Calculated properties

formula; symmetry; functional; remark; DOS near EF (about ±0.4 eV) [states/eV per atom]; DOS spin polarization near EF [%]; largest local magnetic moment (spin contribution) [μ_B]; Ti₄Co₃Pt–Ti₄Co₃Pd mixing energy (R3̄m endmembers as reference) [meV/atom]
Ti-Co-Pd-Pt compound Ti₈Co₆PdPt; P2/m, No. 10; PBEsol; doubtful; 1.206; 2.51; 0.746; 0.922